Formula, Symmetry, Theory, Result
sodium thallium indium chloride NaTl2In3Cl6, C2/m, r2SCAN+rVV10, average partial charge on sodium by Bader partitioning 0.88 e; average partial charge on thallium by Bader partitioning 0.70 e; average partial charge on indium by Bader partitioning 0.76 e; average partial charge on chlorine by Bader partitioning -0.76 e
C12H21NO2, P-1, r2SCAN+rVV10, E_above_hull 152 meV atom⁻¹; cohesive energy per atom 4.42 eV/atom; density 1.25 g cm⁻³
potassium manganese uranium sulfide K2Mn2US6, C2/m, r2SCAN, average volume of potassium atoms by Bader partitioning 21.7 Å^3; average volume of manganese atoms by Bader partitioning 11.1 Å^3; average volume of uranium atoms by Bader partitioning 18.2 Å^3; average volume of sulfur atoms by Bader partitioning 30.0 Å^3
C14H8S2, P21/c, r2SCAN+rVV10 shifted to the HSE06 gap, lowest photon energy with direct absorption coefficient α_dir ≥ 1 μm⁻¹ 3.38 eV; computed absorption onset energy minus bandgap 0.01 eV; lowest photon energy with direct absorption coefficient α_dir ≥ 10 μm⁻¹ 3.48 eV; α_direct at λ = 589 nm 0.00 per μm; maximum theoretical PV efficiency for a 0.5-micrometer-thick absorber (direct absorption only) 1.8 %
tavorite-type LiTiO(PO4), -, r2SCAN, E_above_hull 14 meV atom⁻¹; cohesive energy per atom 5.81 eV/atom; density 3.18 g cm⁻³
Ba6Pt2PI3, C2/m, r2SCAN+rVV10, electric field gradient Vzz at P 0.88 ×10²¹ V/m²; η of the EFG at P 0.03
silver zinc fluoride Ag5ZnF8, I-4, r2SCAN, CBM effective mass 9.20 m₀
TlVO(SO4)2, P212121, r2SCAN shifted to the HSE06 gap, RI at 589 nm (along a) 2.06; refractive index nb at 589 nm 1.90; index of refraction along c at a wavelength of 589 nm 1.98
Sr2ZnSbP, Cmc21, r2SCAN+rVV10, stiffness coefficient c44 25.4 GPa; stiffness coefficient c55 26.8 GPa; stiffness coefficient c66 31.4 GPa
yttrium palladium silicide Y4PdSi3, Pmm2, r2SCAN, worst-axis ρ0λ 58.8 ×10⁻¹⁶ Ω m²; current spin polarization 5 %
suzukiite (BaVSi2O7), -, r2SCAN+U, stiffness coefficient c11 235 GPa; stiffness coefficient c12 49.1 GPa; stiffness coefficient c13 74.6 GPa; stiffness coefficient c22 127 GPa; stiffness coefficient c23 43.1 GPa; stiffness coefficient c33 271 GPa
platinum sulfide Pt5S4, P21/c, HSE06, computed electronic band gap 0.00 eV
Mo-Mn-Ru compound MoMn4Ru, F-43m, r2SCAN, dNN(Mn–Mn) 2.40 angstrom; Mn–Ru nearest-neighbor distance 2.83 angstrom; Mo–Mn nearest-neighbor distance 2.83 angstrom
cesium lanthanum thulium telluride Cs3LaTm2Te6, C2/m, r2SCAN+rVV10 shifted to the HSE06 gap, zero-frequency electronic refractive index 2.45; ε∞ 5.98; n at 589 nm 2.71; long-wavelength birefringence 0.106; 589 nm birefringence 0.192; lowest photon energy with direct absorption coefficient α_dir ≥ 1 μm⁻¹ 2.77 eV
scandium hafnium niobium nitride ScHf2NbN4, P2/m, r2SCAN, magnitude of CQ(Nb) 11.5 MHz; highest pure quadrupole resonance frequency of niobium 1.81 MHz
LaIn2GaI6, R3, r2SCAN+rVV10, number of 5d electrons per lanthanum atom in filled states 1.7; number of 4f electrons per lanthanum atom in filled states 0.2; centroid of the occupied La 4f PDOS (E_VBM = 0) -1.50 eV; number of 5s electrons per indium atom in filled states 2.0; centroid of the occupied In 5s PDOS (E_VBM = 0) -2.78 eV; number of 5p electrons per indium atom in filled states 0.9